DFT results

| formula | system | method | shortest bond from adsorbate N to surface Mo [Å] |
|---|---|---|---|
| HNMe2 adsorbed on Mo(110), with half a layer of O in threefold hollows (2×1) | molecularly adsorbed at 0.89 per nm² | rev-vdW-DF2 | 2.38 |